Q: What does rev-vdW-DF2 give for ZnNiO2 (R-3m)?
A: The net spin moment is 0.41 Bohr magnetons per atom.

Q: What does PBEsol give for CaCu5-type LaCo5 (P6/mmm) (+1% biaxial strain in the (0001) plane)?
A: The net spin moment is 1.17 Bohr magnetons per atom.
Experiment gives unstrained LaCo5 (CaCu5 type, P6/mmm) a saturation moment per atom of 1.18 μB (4.2 K).

Q: What does LDA give for ReMoS4 (P-6m2)?
A: The net spin moment is 0.00 Bohr magnetons per atom.

Q: What does PBEsol give for CuNiCo (Imm2) (+3% biaxial strain in the (100) plane, other dimensions held)?
A: The net spin moment is 0.76 Bohr magnetons per atom.

Q: What does LDA give for Mn3IrAl3Sn (P-6m2) (-2.4% biaxial strain in the (0001) plane, other dimensions held)?
A: The net spin moment is 0.61 Bohr magnetons per atom.

Q: What does AM05 give for antiperovskite GaMn3C (Pm-3m) (spins ferromagnetic)?
A: The net spin moment is 0.78 Bohr magnetons per atom.
In experiments on GaMn3C (cubic perovskite, Pm-3m), the saturation moment per atom is 0.852 μB (ferromagnetic cubic phase).

Q: What does LDA give for CoSrAsO2 (P4/mmm)?
A: The net spin moment is 0.35 Bohr magnetons per atom.

Task: estimate the LDA result for CdNiPd2 (Pmm2) (spins ferromagnetic).
Answer: net spin moment 0.08 Bohr magnetons per atom

Task: estimate the r2SCAN result for In2Co3Te2 (R-3m) (spins ferromagnetic).
Answer: net spin moment 0.61 Bohr magnetons per atom

Q: What does PBE give for Ga8CoY2 (P4/mmm)?
A: The net spin moment is 0.00 Bohr magnetons per atom.

Q: What does PBEsol give for 2H-barium manganite (P63/mmc) (remark: not the ground state)?
A: The net spin moment is 0.60 Bohr magnetons per atom.

Q: What does WC give for V2CrNbTa2C4 (Pm)?
A: The net spin moment is 0.00 Bohr magnetons per atom.